Calculated properties

With r2SCAN meta-GGA, we obtain for Cd₃Mg₃S₂Se₄ (P3m1, trigonal) an average volume per atom of 26 Å3/atom.

Calculations on Ca3Sc2O6 (I4/mmm) with vdW-DF3-opt1 yield an average volume per atom of 14 Å3/atom.